Simulation summary

1. VF2 in P42/mnm, +1% biaxial strain in the (001) plane: revPBE+U magnetic moment per atom 1.00 μB per atom
2. CoIr in R-3m, uniaxially strained by +2.4% along [0001], zero transverse strain: optB88-vdW magnetic moment per atom 0.00 μB per atom